Simulation summary

At the PET-OMAD-S (machine-learned potential) level, Rb2NaCaF6 (Fm-3m) (under 9 GPa pressure) (remark: without LO-TO splitting) shows a highest optical phonon frequency at Γ of 536 cm⁻¹.
According to DFT-PBEsol, CuAl3As2Se2 (P-4m2) (remark: without LO-TO splitting) has a highest optical phonon frequency at Γ of 394 cm⁻¹.
At the SOGGA11 level, ordered In0.8Ga0.2Sb (Imm2) (remark: without LO-TO splitting) shows a highest optical phonon frequency at Γ of 215 cm⁻¹.
According to DFT-HSE06, Ag2SiSe3 (P21/c) (-2.4% uniaxial strain along [010]) (remark: without LO-TO splitting) has a highest optical phonon frequency at Γ of 472 cm⁻¹.
At the DFT-PBEsol level, NaLi2YP2 (P-3m1) (remark: without LO-TO splitting) shows a highest optical phonon frequency at Γ of 446 cm⁻¹.
At the DFT-PBEsol level, Ni3C (R-3c) (+1% biaxial strain in the (10-10) plane) (remark: without LO-TO splitting) shows a highest optical phonon frequency at Γ of 702 cm⁻¹.
According to PET-OMAD-S (machine-learned potential), ordered CuHgInTe0.5S2.5 (P1) (remark: without LO-TO splitting) has a highest optical phonon frequency at Γ of 312 cm⁻¹.
According to DFT-HSE06, cadmoselite (cadmium selenide) (remark: without LO-TO splitting) has a highest optical phonon frequency at Γ of 183 cm⁻¹.